DD-PBE0 on HSE06 geometries predicts that a Zr–C defect pair (Zr_{Al}–C_{N}) in wurtzite AlN (charge +1, spin 1/2, about C3v symmetry, nucleus: Al with 3 N at 1.87 to 1.89 Å and 1 C at 1.97 Å, 1.97 Å from the atom with the most spin, mean of 3 alike) has a ²⁷Al nuclear quadrupole coupling constant (NQCC) of 2.81 MHz and a local spin population from Voronoi analysis of 0.006 electrons.
HSE06 predicts that a substitutional Nb impurity at the Al site (Nb_{Al}) in alpha-Al2O3 (space group R-3c) (charge +1, spin 1/2, about C1 symmetry, nucleus: Al with 6 O at 1.85 to 1.98 Å, 3.59 Å from the atom with the most spin) has a ²⁷Al nuclear quadrupole coupling constant (NQCC) of 1.76 MHz, an asymmetry parameter η of 0.35, a local spin population from Voronoi analysis of 0.003 electrons, a local s-channel spin population (PAW-sphere projection) of 0.001 electrons, an atomic p spin population ρp (PAW sphere) of 0.001 electrons and a d-projected spin magnetization within the atom's PAW sphere of 0.001 electrons.